DFT results

We ran PET-MAD-S 1.6 (machine-learned potential) on LiAg (space group #141) and found that its formation enthalpy is -0.1 eV per atom.

When a (010) slab of TaNbCS (space group #44) (d_slab = 7.9 Å) is calculated with PBEsol, the electron work function is 4.6 eV.

When a (100) slab of SrFePdGe2 (space group #119) (d_slab = 4.2 Å) is calculated with PBEsol, the surface energy σ is 1.2 J/m2.

When a substitutional P impurity at the Si site (P_Si) (site 2 of 3) in Sn3Ge4Si3 (space group #8) (1 out of 9) is calculated with LDA (remark: doubtful: it includes the strain energy of another functional's geometry), the substitution energy is 0.0 eV.

We ran PET-MAD-S 1.6+D3(BJ) (machine-learned potential) on a neutral N vacancy (V_N) (site 1 of 3) in YSc4N5 (space group #71) (30-atom supercell, referenced to the pure elements) and found that its energy of formation is 4.5 eV.

We ran MACE-MPA-0+D3(BJ) (machine-learned potential) on Hf3Zr2S10 (space group #12) and found that its lowest zone-centre optic mode frequency (negative when imaginary) is 32.46 cm-1.

When NiZn (space group #12) is calculated with PBE, the cell length a is 3.839 angstrom, the cell length b is 3.834 angstrom, the lattice constant c is 3.288 angstrom, the D_calc is 8.514 g/cm3, the average distance from each atom to its closest neighbor is 2.525 angstrom and the mean Zn–neighbor distance (12 nearest neighbors) is 2.589 angstrom.

We ran PBE+D3(BJ) on Hf2ZrTi2S10 (space group C2) and found that its formation enthalpy is -1.6 eV per atom.